DFT results

## alpha-quartz silicon dioxide, silicon-site germanium, total magnetic moment 0 μB for q = 0 and 1 μB for q = -1
HSE06 hybrid DFT results
remark: the same atoms are lower as another defect; such values missed their lab check
Franck–Condon energy E_FC in final charge state 0, from the ground-state geometry of initial charge state -1: 2.77 eV

## monoclinic hafnia in P21/c, monoclinic, hafnium-site tungsten, total magnetic moment 1 μB for q = +1 and 2 μB for q = 0
r2SCAN meta-GGA results
remark: such values missed their lab check
Franck–Condon energy E_FC in final charge state +1, from the ground-state geometry of initial charge state 0: 0.89 eV
Huang–Rhys factor for lattice relaxation after the charge-state change 0 → +1, evaluated in charge state +1: 18
effective phonon energy ħΩ in charge state +1, along the +1/0 configuration coordinate: 43 meV
Franck–Condon energy E_FC in final charge state 0, from the ground-state geometry of initial charge state +1: 0.91 eV
Huang–Rhys factor for lattice relaxation after the charge-state change +1 → 0, evaluated in charge state 0: 18
effective phonon energy ħΩ in charge state 0, along the +1/0 configuration coordinate: 42 meV

## wurtzite GaN in P63mc, Sn on Ga's site next to a vacancy of N, net spin 0 μB at charge +2 and 1 μB at charge +1
r2SCAN meta-GGA results
remark: from an extrapolated curve; such values missed their lab check
Franck–Condon energy E_FC in final charge state +1, from the ground-state geometry of initial charge state +2: 0.59 eV
Huang–Rhys factor for lattice relaxation after the charge-state change +2 → +1, evaluated in charge state +1: 21

## Si (silicon), scandium in an interstitial position, total magnetic moment 2 μB for q = +1 and 3 μB for q = 0
r2SCAN meta-GGA results
remark: the spin is unsure; such values missed their lab check
Franck–Condon energy E_FC in final charge state +1, from the ground-state geometry of initial charge state 0: 0.05 eV
Huang–Rhys factor for lattice relaxation after the charge-state change 0 → +1, evaluated in charge state +1: 1.7
effective phonon energy ħΩ in charge state +1, along the +1/0 configuration coordinate: 28 meV
Franck–Condon energy E_FC in final charge state 0, from the ground-state geometry of initial charge state +1: 0.04 eV
Huang–Rhys factor for lattice relaxation after the charge-state change +1 → 0, evaluated in charge state 0: 1.6
effective phonon energy ħΩ in charge state 0, along the +1/0 configuration coordinate: 27 meV

## 4H-silicon carbide, titanium in an interstitial position, total magnetic moment 2 μB for q = +2 and 3 μB for q = +1
r2SCAN meta-GGA results
remark: such values missed their lab check
Franck–Condon energy E_FC in final charge state +2, from the ground-state geometry of initial charge state +1: 0.35 eV
Huang–Rhys factor for lattice relaxation after the charge-state change +1 → +2, evaluated in charge state +2: 5.1
effective phonon energy ħΩ in charge state +2, along the +2/+1 configuration coordinate: 59 meV
Franck–Condon energy E_FC in final charge state +1, from the ground-state geometry of initial charge state +2: 0.31 eV
Huang–Rhys factor for lattice relaxation after the charge-state change +2 → +1, evaluated in charge state +1: 4.6
effective phonon energy ħΩ in charge state +1, along the +2/+1 configuration coordinate: 58 meV

## β-silicon nitride, silicon-site bismuth, total magnetic moment 1 μB for q = 0 and 0 μB for q = -1, metastable configuration at q = 0
r2SCAN meta-GGA results
remark: it has rearranged away from the named sites; one charge is never the lowest (negative U); such values missed their lab check
Franck–Condon energy E_FC in final charge state 0, from the ground-state geometry of initial charge state -1: 0.76 eV
Huang–Rhys factor for lattice relaxation after the charge-state change -1 → 0, evaluated in charge state 0: 10
effective phonon energy ħΩ in charge state 0, along the 0/-1 configuration coordinate: 62 meV
Franck–Condon energy E_FC in final charge state -1, from the ground-state geometry of initial charge state 0: 0.89 eV
Huang–Rhys factor for lattice relaxation after the charge-state change 0 → -1, evaluated in charge state -1: 11
effective phonon energy ħΩ in charge state -1, along the 0/-1 configuration coordinate: 71 meV